First-principles data

| crystal | case | theory | remark | As 3d5/2 binding energy (referenced to the vacuum level of the adsorbate-free surface, calibrated to one measured line) [eV] |
|---|---|---|---|---|
| clean GaAs(110) surface | As atom (bonded to 3 H, and to Ga of the surface) of intact adsorbed AsH3, coverage 0.74 per nm² | PBEsol ΔSCF on r2SCAN+rVV10 geometries | its lab check passed, but had no case like this; its calibration, in a metal, may not carry over | 47.98 |
| clean InAs(110) surface | surface As atom (bonded to 3 In, and to Mo of the adsorbate; 0.4 Å below the adsorbate-free surface's top heavy atom) beside the adsorbed product of the step MoO2Cl2 → MoO2Cl* + Cl*, coverage 0.64 per nm² | HSE06 ΔSCF on r2SCAN+rVV10 geometries | its lab check passed, but had no case like this; its calibration, in a metal, may not carry over; the product may have lower forms | 46.02 |